Simulation summary

compound; space group; case; theory; remark; result; experimental value
orthorhombic Zn₃Au₂; Fdd2, #43; (100) surface plane, 9.2 Å thick film; SG4; -; DOS near EF (about ±0.2 eV) 0.314 states/eV per atom; -
trigonal Sn₃Br₂I₄; P-3m1, #164; Se_Br, 12.5% Se-doped; r2SCAN+rVV10; doubtful: the moment doesn't fit the electron count, so bands are partly filled on this k-mesh; "total magnetic moment per cell 0.564 μB; largest on-site spin moment 0.141 μB"; -
orthorhombic Ni₂B; Pnma, #62; -; MS1; doubtful: it includes the strain energy of another functional's geometry; ΔEf -0.21 eV per atom; Ni2B (tetragonal, I4/mcm): formation enthalpy -63.8 kJ/mol (298 K)
trigonal Ni₂Rh₇; P-31m, #162; Co_Ni, sublattice concentration 1/6; MACE-MPA-0 (machine-learned potential); -; ΔE_sub 0.04 eV; -
orthorhombic HfTe₅; Cmcm, #63; -; r2SCANh; doubtful; calculated energy of the lowest unoccupied state relative to the highest occupied state 0.147 eV; -
Ga2S3; Cmc21; sheet, 1 layer; HSE06+D3; -; "⟨dNN⟩ 2.284 Å; height difference Δz between the highest and lowest atoms 6.807 Å; a 3.621 Å; unit cell dimension b 5.923 Å"; -
orthorhombic SnZrS₄; Pmn2₁, #31; nanosheet, layer count 2; hybrid DFT (HSE06); -; average electron effective mass 0.31 m0; -
hexagonal Sc₄ZnC₂Bi; P-6m2, #187; -; DFT (r2SCAN); -; DOS near EF (about ±0.4 eV) 0.527 states/eV per atom; -
monoclinic Y₃MgO; C2/m, #12; C_O, sublattice concentration 1/7; r2SCAN-L; -; DOS near EF (about ±0.4 eV) 0.712 states/eV per atom; -
orthorhombic SnMg₂SiN₄; P222₁, #17; V_Si×, supercell size: 32 atoms; hybrid DFT (HSE06); -; "calculated energy of the lowest unoccupied state relative to the highest occupied state 1.254 eV; largest on-site spin moment 0.729 μB"; -
tetragonal CoSr₂Ge₂O₇; P-42₁m, #113; V_O× (next to 1 Co and 1 Ge), 48-atom cell, μi = μi(pure element); DFT (PBEsol); -; formation energy E_f 3.21 eV; -
hexagonal Co₅W; P-62m, #189; -; DFT (r2SCAN); doubtful; ΔEf 0.14 eV per atom; -
orthorhombic Pd₃La₃Cd₂Li; Amm2, #38; -; DFT (PBEsol); -; average nearest-neighbor distance around Cd (CN = 6) 2.941 Å; -
ScOCl; -; Br_Cl in a sheet, sublattice concentration 1/8; DFT (r2SCAN); -; ΔE_sub 0.47 eV; -
monoclinic PtHgCl₆; C2/m, #12; nanosheet, 1-layer-thick film; r2SCAN+D3(BJ); -; energy of cleavage 0.24 J/m2; -
NaRuF6; R-3; Fe substituting for Ru, 1 in 4; hybrid DFT (HSE06); -; "calculated energy of the lowest unoccupied state relative to the highest occupied state 2.968 eV; total magnetic moment per cell 12 μB; largest on-site spin moment 2.696 μB"; -
hexagonal AlGd₃MgS₇; P6₃, #173; Sᵢ×, supercell size: 24 atoms; HISS; -; "calculated maximum gap around the Fermi energy 2.953 eV; calculated energy of the lowest unoccupied state relative to the highest occupied state 2.953 eV; total magnetic moment per cell 42 μB; largest on-site spin moment 7.014 μB"; -
tetragonal Ga₅In₂Sb₇; I-4m2, #119; B_Ga (site 2 of 3), sublattice concentration 1/10; DFT (r2SCAN); -; ΔE_sub 1.99 eV; -
tetragonal CuMo₂Ti₃; P4/mmm, #123; Cu_Mo×, supercell size: 24 atoms; MS0; -; DOS near EF (about ±0.4 eV) 1.013 states/eV per atom; -
tetragonal BiTeS₂O; P4/nmm, #129; (100) surface plane, 11.8 Å thick film; DFT-LDA; -; calculated VBM–CBM gap 0.00 eV; -
Li3CeBi2; P-3m1; (10-10) surface, 12.1 Å film; hybrid DFT (HSE06); -; VBM depth below vacuum 3.88 eV; -
trigonal In₇Mg₂; P-31m, #162; (10-11) surface plane, 8.4 Å thick film; HSEsol; -; calculated VBM–CBM gap 0.00 eV; -
trigonal Al₂Ni₃PdHf₂; P3m1, #156; Hf_Pd×, 32-atom cell, μi = μi(pure element); DFT (r2SCAN); -; formation energy E_f 3.05 eV; -
tetragonal Ga₅YLa₄; P4/mmm, #123; (101) surface plane, 10.8 Å thick film; PET-OMat-S (machine-learned potential); -; γ_surf 0.97 J/m2; -